- TbDyO2Se in P3m1: r2SCAN meta-GGA volume 17 Å³/atom